Task: estimate the DD-PBE0 on HSE06 geometries result for the (V_N–H_i) defect complex in β-Si3N4 (space group P63/m) (charge +1, spin 1/2, on the N site with 3 Si at a mean 1.73 Å, about Cs symmetry, nucleus: N with 3 Si at 1.71 to 1.74 Å, 3.8 Å from the atom with the most spin, mean of 2 alike) (remark: this charge is never the stable one).
Answer: isotropic part of the nitrogen-14 hyperfine tensor 7.80 MHz, nitrogen-14 anisotropic hyperfine parameter (A∥ − a)/2 1.29 MHz, quadrupolar coupling constant CQ for nitrogen-14 -2.22 MHz and net spin within the atom's Voronoi cell 0.023 electrons

Task: estimate the DD-PBE0 on HSE06 geometries result for the (V_Al–H_i) defect complex in AlN (charge -1, spin 1/2, about Cs symmetry, nucleus: N with 3 Al at 1.87 Å, with the most spin).
Answer: isotropic part of the nitrogen-14 hyperfine tensor 26.1 MHz, nitrogen-14 anisotropic hyperfine parameter (A∥ − a)/2 35.5 MHz, quadrupolar coupling constant CQ for nitrogen-14 5.20 MHz and net spin within the atom's Voronoi cell 0.764 electrons